At the LDA level, SrOBr (space group #12) (pressurized to 3 GPa) shows a V/N of 19 Å3/atom.
At the MACE-MPA-0 (machine-learned potential) level, MgTiN₂ (space group #166) shows a V/N of 10 Å3/atom.